LaRhPdSnSb (P4/nmm), 121Sb Mössbauer parameters
functional: r2SCAN
isomer shift against InSb (Sb): 1.84 mm/s
quadrupole coupling (Sb): -0.45 mm/s
field gradient Vzz (Sb): 1.03 ×10²¹ V/m²
field gradient's asymmetry (Sb): 0.00

Sr2PdGa3Sn4 (P-4m2)
functional: r2SCAN
field gradient Vzz (Sr): -1.71 ×10²¹ V/m²
field gradient's asymmetry (Sr): 0.66
quadrupole coupling size (Sr): 12.6 MHz
highest NQR line (Sr): 2.03 MHz
field gradient Vzz (Pd): -3.16 ×10²¹ V/m²
field gradient's asymmetry (Pd): 0.00

Cs2TlMo3F12 (C2/m)
functional: r2SCAN+U
magnetic moment: 0.17 μB/atom

Sc6RuGa2 (P-62m)
functional: r2SCAN
log moment slope with log volume: 0.81
hydrostatic bulk modulus: 79.9 GPa